Calculated properties

a Si dangling bond (backed by two Si and one O) with added O near the interface of SiO2 on Si0.75Ge0.25(001) strained to Si (in the Si0.75Ge0.25, 0.8 Å away from interface 2) was studied in TASK (remark: one site in one model; one charge is only metastable; a lower structure may be missing; the passivant also bonds to other atoms; the same calculation in HSE06 missed its lab check), where its transition level above valence band of Si0.75Ge0.25 (+1/0) equals -0.22 eV.
N on Si's site near the interface of pseudomorphic Si0.75Ge0.25 on Si(001) (7.9 Å into the Si0.75Ge0.25 from interface 1) was studied in TASK (remark: one site in one model; one charge is only metastable; the same calculation in HSE06 missed its lab check), where its transition level above valence band of Si0.75Ge0.25 (+1/0) equals -0.17 eV.